{"compound": "reaction CN* → C* + N* on Al-terminated D023-ZrAl3(110)", "method": "rev-vdW-DF2", "length of the breaking C-N bond in the transition state [Å]": 1.98, "magnitude of the imaginary frequency at the transition state in the rigid-slab approximation [cm^-1]": 237, "net Bader charge of the adsorbate at the transition state [e]": -4.15, "ZPVE correction to the forward barrier height [eV]": -0.05}